crystal, space group, method, result
BTiW, Cmcm, r2SCAN, product of resistivity and electron mean free path along the least favourable axis 26.0 ×10⁻¹⁶ Ω m²
alpha-PtTi, -, r2SCAN, principal EFG component V_zz at the Ti site -0.55 ×10²¹ V/m²; η of the EFG at Ti 0.98; magnitude of the Ti quadrupole coupling constant 3.28 MHz; highest ν_NQR(Ti) 0.630 MHz